Simulation summary

When a supported Mg_6 cluster on bare InP(110) (unreacted with the surface) is calculated with HSE06+D3(BJ)//r2SCAN+rVV10 (remark: the same calculation in r2SCAN+rVV10 missed its lab check; a larger cell may hold a lower, longer shape; the flat form isn't level), the E(heaped or upright) − E(flat-lying) is 0.55 eV. We ran r2SCAN+rVV10 on Ni_5 on W(110)-(2×1)-O (0.5 ML, threefold hollow sites) (unreacted with the surface) (remark: this method missed its lab check; a larger cell may hold a lower, longer shape; rests on an intact structure that is metastable against reacting with the surface; the flat form isn't level) and found that its E(heaped or upright) − E(flat-lying) is 0.51 eV. When a 4-atom Sb cluster on bare RuO2(110) (unreacted with the surface) is calculated with RPBE (remark: the same calculation in r2SCAN+rVV10 missed its lab check; the program warned about an electronic state; the slab's magnetism may be an artefact), the E(heaped or upright) − E(flat-lying) is 0.71 eV. When a 3-atom Pd cluster on bare Si(100), with buckled dimers (p(2×2)) (unreacted with the surface) is calculated with r2SCAN+rVV10 (remark: this method missed its lab check; may include a change of the surface itself; an atom lies within the surface; rests on an intact structure that is metastable against reacting with the surface; the flat form isn't level), the E(heaped or upright) − E(flat-lying) is 0.75 eV. When Sb_3 on hydroxylated m-HfO2(-111) (2.3 terminal and 2.3 bridging OH groups per nm²) (unreacted with the surface) is calculated with r2SCAN+rVV10 (remark: this method missed its lab check), the E(heaped or upright) − E(flat-lying) is 0.04 eV. We ran rev-vdW-DF2 on a 2-atom Ti cluster on α-cristobalite SiO2(101) with 2.4 OSiMe3 and 2.4 OH per nm² (unreacted with the surface) (remark: the same calculation in r2SCAN+rVV10 missed its lab check; may include a change of the surface itself; an atom lies within the surface; rests on an intact structure that is metastable against reacting with the surface; the flat form may be barely stable, or a saddle) and found that its E(heaped or upright) − E(flat-lying) is 0.77 eV. We ran GGA-PBEsol on a 6-atom Sb cluster on bare GaAs(110) (unreacted with the surface) (remark: the same calculation in r2SCAN+rVV10 missed its lab check) and found that its E(heaped or upright) − E(flat-lying) is -0.45 eV. We ran r2SCAN+rVV10 on a 6-atom Sn cluster on β-Si3N4(10-10) with 4.5 NH2 and 4.5 NH per nm² (unreacted with the surface) (remark: this method missed its lab check; the flat form isn't level) and found that its E(heaped or upright) − E(flat-lying) is -1.42 eV. When an adsorbed molybdenum cluster of 6 atoms on clean monoclinic WO3(001) (unreacted with the surface) is calculated with rev-vdW-DF2 (remark: the same calculation in r2SCAN+rVV10 missed its lab check; may include a change of the surface itself; an atom lies within the surface; the flat form isn't level), the E(heaped or upright) − E(flat-lying) is -1.74 eV. When Zn_5/ML-WS2 (ML = monolayer) (unreacted with the surface) is calculated with rev-vdW-DF2 (remark: the same calculation in r2SCAN+rVV10 missed its lab check; a larger cell may hold a lower, longer shape), the E(heaped or upright) − E(flat-lying) is 0.03 eV. When a 3-atom Sb cluster on Ir(111) (unreacted with the surface) is calculated with r2SCAN+rVV10 (remark: this method missed its lab check), the E(heaped or upright) − E(flat-lying) is 3.42 eV. When a 6-atom Pd cluster on θ-TaN(0001) terminated by one monolayer of NH in the next N positions (unreacted with the surface) is calculated with r2SCAN+rVV10 (remark: this method missed its lab check; a lower flat form between the capping groups may have been missed; a larger cell may hold a lower, longer shape; the program warned about an electronic state; the slab's magnetism may be an artefact; an idealized termination), the E(heaped or upright) − E(flat-lying) is -1.84 eV. When Mg_2 on NH-terminated TiN(111), NH filling every site of the next N layer (unreacted with the surface) is calculated with RPBE (remark: the same calculation in r2SCAN+rVV10 missed its lab check; an idealized termination), the E(heaped or upright) − E(flat-lying) is 0.58 eV. We ran r2SCAN+rVV10 on a supported Fe_5 cluster on bare NiAl(110) (unreacted with the surface) (remark: this method missed its lab check) and found that its E(heaped or upright) − E(flat-lying) is 0.23 eV. When Mn_6/ML-MoSe2 (ML = monolayer) (unreacted with the surface) is calculated with HSE06+D3(BJ)//r2SCAN+rVV10 (remark: the same calculation in r2SCAN+rVV10 missed its lab check; the program warned about an electronic state; its magnetic state differs between methods; the flat form isn't level), the E(heaped or upright) − E(flat-lying) is -0.30 eV. When Mn ad-cluster of 5 atoms on Ti(0001) (unreacted with the surface) is calculated with r2SCAN+rVV10 (remark: this method missed its lab check; a larger cell may hold a lower, longer shape; the slab's magnetism may be an artefact; its magnetic state differs between methods), the E(heaped or upright) − E(flat-lying) is 1.02 eV.